{"formula": "a-Al2O3-coated MoS2 monolayer", "case": "S atom (bonded to 1 O at 1.53 Å and 3 Mo at 2.37 to 2.39 Å; 1.5 Å from the defect's centre; 1.3 Å into the monolayer MoS2 from the interface) at an O dangling bond (backed by one Al) (charge +1; 0.2 Å into the amorphous Al2O3 from the interface) in a stack", "xc": "HSE06 on HSE06+D3(BJ) geometries", "remark": "one small model of the interface; atoms move off their sites", "sulfur partial atomic charge (IAO scheme, ground state) [e]": 0.62}
{"formula": "a bilayer of α-In2Se3-type Ga2Se3 (fourfold side down) in AbBcA BcCaB stacking", "case": "sites lettered from the bottom, anions in capitals", "xc": "rev-vdW-DF2", "remark": "not checked against measurements; rough, as the gap is nearly or fully closed; sensitive to the choice of valence shells", "vdW gap d_vdW (atomic plane to atomic plane) [angstrom]": 3.110}